Computed values

[r²SCAN+rVV10] amorphous Si59C30H11 at 2.535 g/cm³ (remark: a learned potential made the glass): p = -0.7 GPa
[r²SCAN+rVV10] Si₆₇H₂₀C₁₃ glass (2.402 g/cm3) (remark: a learned potential made the glass; the alloy has partly unmixed): p = 3.9 GPa
[r²SCAN+rVV10] H₄₂C₂₃N₁₈Si₁₇ glass (2.080 g/cm3) (remark: a learned potential made the glass): p = 1.3 GPa
[r²SCAN+rVV10] amorphous Si65H35 at 1.953 g/cm³ (remark: a learned potential made the glass; the alloy has partly unmixed): p = 2.2 GPa
[r²SCAN+rVV10] Si₇₂C₂₈ glass (at.%, 2.301 g/cm3) (remark: a learned potential made the glass): p = -7.2 GPa
[r²SCAN+rVV10] Si₇₇H₁₂N₁₁ glass (2.346 g/cm3) (remark: a learned potential made the glass): p = 1.2 GPa
[r²SCAN+rVV10] Si₄₁B₂₉N₃₀ glass (at.%, 2.800 g/cm3) (remark: a learned potential made the glass): p = 4.9 GPa
[r²SCAN+rVV10] Si₈₄H₈N₈ glass (2.337 g/cm3) (remark: a learned potential made the glass): p = 0.5 GPa